At the r2SCAN+rVV10 level, BH$_{3}$ on clean C54-TiSi$_{2}$(001) (non-dissociative adsorption, θ = 0.64 nm⁻²) (remark: not checked against measurements; the thin slab distorts; the surface is metastable, as it has a lower form; a bond of the surface opens) shows an adsorption energy (against half a free B2H6 molecule) of -1.21 eV.

According to rev-vdW-DF2, the nitrogen atom adsorbed on the (111) surface of molybdenum (most favorable site, 1.9 N atoms nm⁻²) (remark: this method missed its lab check on pure metals) has an adsorption energy (N taken from gaseous NH3 minus 3/2 H2, negative if exothermic) of -0.73 eV.

At the ωB97M-V//r2SCAN+rVV10 level, AlMe3 adsorbed on dried amorphous SiO2, with strained, exposed Si and 1.4 free OH per nm² (coverage 0.69 per nm², intact) (remark: the same calculation in r2SCAN+rVV10 missed its lab check; partly dissociated, with a bond stretched by over 18%; one small patch, and a learned potential made the glass; the surface is metastable, as it has a lower form; at best metastable, as a reacted form is lower in r2SCAN+rVV10) shows an adsorption energy (against half a free Al2Me6 molecule) of -1.00 eV.

At the HSE06-D3//r2SCAN+rVV10 level, AlMe3 adsorbed on fluorinated bixbyite In2O3(111), with 10.1 F per nm² (coverage 0.56 per nm², intact) (remark: not checked against measurements; partly dissociated, with a bond stretched by over 18%; one of several forms of this termination; at best metastable, as a reacted form is lower in r2SCAN+rVV10) shows an adsorption energy (against half a free Al2Me6 molecule) of -1.69 eV.

At the HSE06-D3(BJ) on r2SCAN+rVV10 geometries level, one H2 molecule on free-standing monolayer h-BN with a single N vacancy (the relaxed defect's two sides differ, and one is called the upper) (remark: r2SCAN+rVV10 missed its lab check on the few such cases measured; the molecule can also react with the sheet) shows an adsorption energy (in its physisorption well on the upper side, negative if bound) of -0.072 eV.

At the rev-vdW-DF2 level, BH$_{3}$ on bare CoSi$_{2}$(111) terminated by a Si-Co-Si trilayer (non-dissociative adsorption, θ = 0.91 nm⁻²) (remark: not checked against measurements) shows an adsorption energy (against half a free B2H6 molecule) of -0.47 eV.

At the rev-vdW-DF2//r2SCAN+rVV10 level, AlCl3 adsorbed on hydroxylated tetragonal SrTiO3(001), SrO-ended, with 3.3 OH that bridge two Sr and 3.3 lattice OH per nm² (coverage 0.83 per nm², intact) (remark: not checked against measurements; the real surface's reconstruction is left out; the surface is metastable, as it has a lower form) shows an adsorption energy (against half a free Al2Cl6 molecule) of -3.17 eV.

At the RPBE//r2SCAN+rVV10 level, the reaction P2(g) → P2* (adsorption of a growth species) on bare Si(001)-2×1 surface (surface cell area 2.36 nm²) (remark: not checked against measurements) shows an adsorption energy (negative if bound) of -2.85 eV.

At the r2SCAN+rVV10 level, AlMe2Cl adsorbed on chlorinated rutile TiO2(110), with 2.6 terminal Cl and 2.6 bridging Cl per nm² (non-dissociative adsorption, θ = 0.87 nm⁻²) (remark: not checked against measurements; depends on the slab's thickness; at best metastable, as a reacted form is lower in r2SCAN+rVV10) shows an adsorption energy (against half a free [AlMe2Cl]2 molecule) of -0.98 eV.

According to rev-vdW-DF2//r2SCAN+rVV10, AlMe2Cl adsorbed on Ge(111), with one H on each top Ge atom (coverage 0.80 per nm², intact) (remark: not checked against measurements) has an adsorption energy (against half a free [AlMe2Cl]2 molecule) of 0.15 eV.

According to rev-vdW-DF2, the phosphorus atom adsorbed on the (110) surface of copper (most favorable site, 1.8 P atoms nm⁻²) (remark: this method missed its lab check on pure metals) has an adsorption energy (P taken from gaseous PH3 minus 3/2 H2, negative if exothermic) of -1.27 eV.

According to HSE06-D3//r2SCAN+rVV10, AlMe2Cl adsorbed on hydroxylated monoclinic HfO2(001), with 7.6 bridging OH per nm² (non-dissociative adsorption, θ = 0.95 nm⁻²) (remark: not checked against measurements) has an adsorption energy (against half a free [AlMe2Cl]2 molecule) of -1.69 eV.

According to HSE06-D3//r2SCAN+rVV10, the TMA precursor adsorbed on bare In$_{0.5}$Ga$_{0.5}$As(110) (non-dissociative adsorption, θ = 0.69 nm⁻²) (remark: the same calculation in r2SCAN+rVV10 missed its lab check; the alloy is an ordered stand-in) has an adsorption energy (against half a free Al2Me6 molecule) of -0.94 eV.

According to rev-vdW-DF2//r2SCAN+rVV10, AlMe2Cl adsorbed on bare GaSb(110) (coverage 0.63 per nm², intact) (remark: the same calculation in r2SCAN+rVV10 missed its lab check) has an adsorption energy (against half a free [AlMe2Cl]2 molecule) of -0.53 eV.

At the rev-vdW-DF2//r2SCAN+rVV10 level, the reaction GaH(g) → GaH* (adsorption of a growth species) on clean GaN(0001)-(2×2) surface with Ga adatoms (surface cell area 1.05 nm²) (remark: not checked against measurements) shows an adsorption energy (negative if bound) of -2.49 eV.

At the RPBE-D3(0) on r2SCAN+rVV10 geometries level, one He atom on free-standing graphene with a divacancy whose 4 rim atoms are replaced by O (remark: r2SCAN+rVV10 missed its lab check on the few such cases measured) shows an adsorption energy (in its physisorption well, negative if bound) of -0.033 eV.

At the BEEF-vdW on rescaled rev-vdW-DF2 geometries level, the hydrogen atom adsorbed on the (100) surface of palladium (most favorable site, 1.6 H atoms nm⁻²) (remark: the same calculation in rev-vdW-DF2 missed its lab check on pure metals) shows an adsorption energy (H taken from gaseous ½ H2, negative if exothermic) of -0.23 eV.

According to rev-vdW-DF2//r2SCAN+rVV10, AlMe2Cl adsorbed on AlN(10-10), with one F on each top Al and one H on each top N (non-dissociative adsorption, θ = 1.08 nm⁻²) (remark: not checked against measurements) has an adsorption energy (against half a free [AlMe2Cl]2 molecule) of -0.33 eV.

According to HSE06-D3(BJ) on r2SCAN+rVV10 geometries, one Ar atom on free-standing graphene with a divacancy whose 4 rim atoms are replaced by N (remark: r2SCAN+rVV10 missed its lab check on the few such cases measured) has an adsorption energy (in its physisorption well, negative if bound) of -0.117 eV.

According to rev-vdW-DF2 on r2SCAN+rVV10 geometries, one Ne atom on free-standing pristine monolayer 1T-HfS2 (remark: r2SCAN+rVV10 missed its lab check on the few such cases measured) has an adsorption energy (in its physisorption well, negative if bound) of -0.036 eV.

According to rev-vdW-DF2, atomic N on the stepped Ir(211) surface (1.4 N atoms/nm², most stable site) (remark: this method missed its lab check on pure metals) has an adsorption energy (N taken from gaseous NH3 minus 3/2 H2, negative if exothermic) of 0.21 eV.

According to rev-vdW-DF2//r2SCAN+rVV10, the reaction GaCl(g) → GaCl* (adsorption of a growth species) on adsorbate-free InN(10$\bar{1}$0) (surface cell area 1.61 nm²) (remark: not checked against measurements) has an adsorption energy (negative if bound) of -1.99 eV.

At the RPBE-D3(0) on r2SCAN+rVV10 geometries level, one N2 molecule on free-standing monolayer 1H-MoS2 with one S vacancy in the upper face (remark: r2SCAN+rVV10 missed its lab check on the few such cases measured) shows an adsorption energy (in its physisorption well on the upper side, negative if bound) of -0.156 eV.

At the RPBE-D3(0) on r2SCAN+rVV10 geometries level, one CH4 molecule on free-standing graphene with a six-atom hole (one ring) whose 6 rim atoms are replaced by N (remark: r2SCAN+rVV10 missed its lab check on the few such cases measured; the molecule can also react with the sheet) shows an adsorption energy (in its physisorption well, negative if bound) of -0.171 eV.